| Crystal | Space group | Functional | Remark | ΔHf [eV atom⁻¹] |
|---|---|---|---|---|
| Co4Sb3AsS4 | R3 | DFT (PBE) | doubtful: it includes the strain energy of another functional's geometry | -0.36 |